DFT results

* Y-In-Sn compound YInSn [P3m1], (112̄0) facet, thickness t = 6.9 Å: DFT (PBEsol) E_surf 0.74 J/m^2
* Mn-Ni compound MnNi₂ [I4₁/amd], (101) facet, thickness t = 10.4 Å: r2SCAN meta-GGA E_surf 2.34 J/m^2
* BaMgO₂ (barium magnesium oxide) [P4/nmm], (100) facet, thickness t = 11.8 Å: HISS (remark: doubtful: it includes the strain energy of another functional's geometry) E_surf 0.99 J/m^2
* Ag3Cu [P4/nmm], (001) surface, 15.3 Å film: DFT (PBEsol) E_surf 1.12 J/m^2
* Rb₂CdSnCl₆ (rubidium cadmium tin chloride) [R3̄], (101̄0) facet, thickness t = 6.6 Å: DFT-LDA (remark: doubtful: it includes the strain energy of another functional's geometry) E_surf 0.23 J/m^2
* Y₂IrSi₂ (yttrium iridium silicide) [C2/m], (010) facet, thickness t = 8.3 Å: HSE06 hybrid DFT (remark: doubtful: it includes the strain energy of another functional's geometry) E_surf 1.79 J/m^2
* Ni-Au-Sn compound Ni₄Au₂Sn₇ [C2/m], (100) facet, thickness t = 13.2 Å: HSE06 hybrid DFT (remark: doubtful: it includes the strain energy of another functional's geometry) E_surf 0.87 J/m^2
* Mg-Sc-Rh-Pd compound MgScRhPd [F4̄3m], (110) facet, thickness t = 8.9 Å: vdW-DF3-opt1 (remark: doubtful: it includes the strain energy of another functional's geometry) E_surf 1.58 J/m^2
* Al₃PAs₂(010) surface [Imm2], thickness t = 6.0 Å: DFT-LDA (remark: doubtful: it includes the strain energy of another functional's geometry) E_surf 0.99 J/m^2
* Mo₂BC(001) surface [Cmcm], thickness t = 9.1 Å: BEEF-vdW (remark: doubtful: it includes the strain energy of another functional's geometry) E_surf 3.03 J/m^2
* Cd₃HgO₄ (cadmium mercury oxide) [Pmn2₁], (110) facet, thickness t = 9.6 Å: r²SCAN+D3(BJ)-ATM E_surf 0.92 J/m^2
* MgNi₂Si₂ (magnesium nickel silicide) [I4/mmm], (100) facet, thickness t = 9.5 Å: r2SCAN meta-GGA E_surf 1.48 J/m^2
* Hf5Fe4Zn [P4/mmm], (110) surface, 8.8 Å film: CHGNet 0.3.0 (machine-learned potential) E_surf 1.11 J/m^2
* ZrWO₄ (zirconium tungsten oxide) [I4₁/amd], (110) facet, thickness t = 7.0 Å: MS0 (remark: doubtful: it includes the strain energy of another functional's geometry) E_surf 0.99 J/m^2
* YAlC (yttrium aluminum carbide) [Cmcm], (110) facet, thickness t = 16.2 Å: rMS-RPBEl (remark: doubtful: it includes the strain energy of another functional's geometry) E_surf 2.03 J/m^2
* Ba-Pd-In-Sn compound BaPdInSn₂ [I4mm], (100) facet, thickness t = 9.7 Å: MACE-MPA-0 (machine-learned potential) E_surf 0.53 J/m^2
* Sc-Zr-Rh compound Sc₄ZrRh₅ [P4/mmm], (110) facet, thickness t = 6.8 Å: r2SCAN meta-GGA E_surf 1.75 J/m^2
* TiNbCN [C2/m], (110) surface, 7.8 Å film: r2SCAN meta-GGA E_surf 2.35 J/m^2
* Hf-Ti-Mn compound HfTi₃Mn₂ [P4/mmm], (101) facet, thickness t = 5.7 Å: r2SCAN meta-GGA (remark: doubtful) E_surf 1.65 J/m^2
* Hf-Mn-Zn compound Hf₆MnZn₅ [Immm], (001) facet, thickness t = 20.5 Å: HISS (remark: doubtful: it includes the strain energy of another functional's geometry) E_surf 2.03 J/m^2
* Co2Pt2Cu [Imm2], (110) surface, 4.3 Å film: HSE06 hybrid DFT (remark: doubtful: it includes the strain energy of another functional's geometry) E_surf 1.43 J/m^2
* InGa₄As₃Sb₂(112̄0) surface [R3m], thickness t = 6.3 Å: SG4 (remark: doubtful: it includes the strain energy of another functional's geometry) E_surf 0.57 J/m^2
* Cu3Al4 [R3m], (11-20) surface, 4.1 Å film: r2SCAN meta-GGA (remark: doubtful: the cells may differ in a second way, such as a distortion that only some of them made, so their differences needn't come from the stated change) E_surf 1.24 J/m^2
* CsBr3 [R-3m], (11-20) surface, 9.6 Å film: DFT-LDA (remark: doubtful: it includes the strain energy of another functional's geometry) E_surf 0.15 J/m^2
* Mn2AlSi [P4/mmm], (110) surface, 4.1 Å film: PET-OMat-S (machine-learned potential) E_surf 1.47 J/m^2
* CsPrS₂ (cesium praseodymium sulfide) [R3̄m], (112̄0) facet, thickness t = 8.4 Å: PET-OMat-S (machine-learned potential) E_surf 0.46 J/m^2
* Hf-Ti-Ag compound HfTiAg₂ [P4mm], (110) facet, thickness t = 4.7 Å: rev-vdW-DF2 (remark: doubtful: it includes the strain energy of another functional's geometry) E_surf 1.71 J/m^2
* HfNi₂Te₃ (hafnium nickel telluride) [C2/m], (001) facet, thickness t = 21.3 Å: OFR2 (remark: doubtful: it includes the strain energy of another functional's geometry) E_surf 0.45 J/m^2
* MgAg₂GeS₄(100) surface [I4̄], thickness t = 5.6 Å: HSE06 hybrid DFT E_surf 0.38 J/m^2
* Sc6BiSe3 [P21/m], (010) surface, 7.7 Å film: PET-OMat-S (machine-learned potential) E_surf 0.81 J/m^2
* Y-Pd-Ga compound YPdGa₂ [Cmcm], (010) facet, thickness t = 5.0 Å: r²SCAN+D3(BJ) E_surf 1.48 J/m^2
* Y₂LuScO₆ (yttrium lutetium scandium oxide) [P6̄m2], (112̄0) facet, thickness t = 7.2 Å: HSE06 hybrid DFT E_surf 1.25 J/m^2